* orthorhombic ordered Zr0.25Ti0.75Si2 (Amm2), Ge at the Si position (next to 2 Si, 4 Ti and 2 Zr), 1 in 24: r2SCAN density of states within about 0.4 eV of the Fermi level 0.267 states/eV per atom